Calculated properties

formula  system  theory  remark  result
amorphous LaAlO$_{3}$ network  reaction La-O + CH3OH → La-OCH3 + H-O of one molecule with one La-O bond, at one 2.45 Å bond picked for a low transition state, with the attacked La bonded to 7 O, and the leaving O to 1 Al and 2 La at angles of 96° and 122° to the bond  PBE0-D3(BJ) on r2SCAN+rVV10 geometries  the same calculation in r2SCAN+rVV10 missed its lab check on reaction energies; a learned potential made the glass; other bonds change too; the search is unsure in glasses with a metal; the molecule falls apart with no barrier; the attacked bond doesn't fully break; includes a lasting rearrangement of the glass  E(product) − E(empty glass) − E(free molecule) -0.28 eV
otherwise H-covered Ge(110)  reaction I* + H* → HI(g) (recombinative desorption) at two bonded surface atoms (Ge-I and Ge-H), 1.36 nm² cell  r2SCAN+rVV10  not checked against measurements  reaction energy to the separated products 2.40 eV; reaction energy ΔE before by-product desorption, products adsorbed 2.00 eV; product desorption energy 0.40 eV
amorphous GeSe$_{2}$ network  reaction Se-Se + HCl → Se-Cl + H-Se of one molecule with one Se-Se bond, at one 2.35 Å bond picked as typical, with the attacked Se bonded to 1 Se and 1 Ge, and the leaving Se to 1 Se and 1 Ge at an angle of 99° to the bond  r2SCAN+rVV10  this method missed its lab check on reaction energies; a learned potential made the glass  E(product) − E(empty glass) − E(free molecule) 0.60 eV
the reaction HCOO* → HCO* + O* on Rh(100)  -  RPBE//rev-vdW-DF2  not checked against measurements  reaction energy with each species adsorbed separately 0.38 eV